Task: estimate the r2SCAN + one-dimensional multiphonon theory with HSE06 coupling result for Mn on Zr's site in monoclinic ZrO2 (P21/c) (net spin 4 μB at charge +1 and 3 μB at charge 0) (remark: the spin is unsure; the host also self-traps holes; from an extrapolated curve; such values missed their lab check badly, and real capture can be far faster).
Answer: direct multiphonon hole capture cross-section at room temperature, charge state 0 5e-17 cm²

Q: What does DD-PBE0 on HSE06 geometries give for substitutional silver in cubic diamond (carbon) (charge -1, spin 1, about C3v symmetry, nucleus: C with 4 C at 1.51 to 1.55 Å, 3.98 Å from the atom with the most spin, mean of 3 alike)?
A: The carbon-13 contact hyperfine coupling is 12.2 MHz, the b(¹³C) (where A∥ = a + 2b) is 1.41 MHz and the net unpaired spin inside the atomic Voronoi polyhedron is 0.022 electrons.

Task: estimate the HSE06 ΔSCF on r2SCAN geometries result for the lanthanum–silicon complex (La$_{\mathrm{Hf}}$–Si$_{\mathrm{Hf}}$) in m-hafnium dioxide (charge -1, atom: O with 3 Hf at 2.02 to 2.14 Å, 3.2 Å from the defect) (remark: such values missed their lab check).
Answer: oxygen 1s core-electron binding energy minus its value at the same site in the defect-free lattice -1.23 eV and O 1s core-level binding energy shift relative to the average over O sites in the perfect crystal -0.97 eV

Q: What does PBEsol on HSE06 geometries give for B on Ga's site next to interstitial H in zinc-blende GaAs (F-43m) (charge 0, spin 1/2, about C3v symmetry, nucleus: As with 1 H at 2.02 Å and 3 Ga at 2.42 to 2.43 Å, with the most spin)?
A: The C$_{Q}$(⁷⁵As) is 82.9 MHz and the net unpaired spin inside the atomic Voronoi polyhedron is 0.445 electrons.

Task: estimate the r2SCAN meta-GGA result for cleavage along a (100) plane doped with Sb at Si sites in silicon (Fd-3m) (Sb areal density 1.69 nm⁻², i.e. 1 per 4 in-plane primitive cells, uncharged cell, interlayer spacing 1.36 Å at the cut) (remark: on a k-mesh that may miss the band edges).
Answer: calculated E$_{g}$ with the two halves rigidly pulled apart by 0.25 Å 0.00 eV, calculated E$_{g}$ with the two halves rigidly pulled apart by 0.45 Å 0.00 eV, calculated E$_{g}$ with the two halves rigidly pulled apart by 0.57 Å 0.00 eV, calculated E$_{g}$ with the two halves rigidly pulled apart by 0.65 Å 0.00 eV, calculated E$_{g}$ with the two halves rigidly pulled apart by 0.9 Å 0.00 eV and calculated E$_{g}$ with the two halves rigidly pulled apart by 1.4 Å 0.00 eV

Task: estimate the PBE0-D3(BJ)/SMD//B3LYP-D4 result for the wet-etch step in which HF in water breaks the Ti-O bond of the TiO$_{2}$ cluster model Ti(OH)$_{3}$-OTi(OH)$_{3}$ (explicit solvation by 4 further H2O, 1 mol dm⁻³ etchant, mechanism in which the metal first coordinates the new ligand) (remark: this method missed its lab check; the change with temperature is unreliable; the metal has fewer neighbors than in many solids, so may react far more easily than its film; the metal may hold too few waters; ωB97M-V's barriers on metals are below measured ones; forms with a further bridge, which can be much lower, were left out).
Answer: log10 k (Eyring, per bond, k in s⁻¹, 80 °C, 1 M etchant) 6.5

Task: estimate the RPBE result for a cluster of 5 Co atoms on the bare IrO$_{2}$(110) surface (non-reacted adsorption configuration) (remark: the same calculation in r2SCAN+rVV10 missed its lab check; may include a change of the surface itself; the thin slab distorts).
Answer: energy of the non-flat (heaped or upright) geometry referenced to the flat-lying geometry -0.63 eV

Task: estimate the HSE06-D3(BJ)//r2SCAN+rVV10 with a ωB97M-V cluster correction result for the etch step (*NH)SiF(CH3)2 + HF(g) + NH3(g) → *NH2 + NH3(g) + SiF2(CH3)2(g) (HF breaking the last Si-N back bond, with NH3 as the proton's relay) on OH-terminated SiO$_{2}$(101) (α-cristobalite, single silanols, 4.9 OH nm⁻²) (1.63 nm² surface cell) (remark: r2SCAN+rVV10 missed its lab check on barriers; a higher saddle may lie on the way).
Answer: transition-state energy relative to the separated reactants -0.88 eV and reverse barrier from the adsorbed products 0.35 eV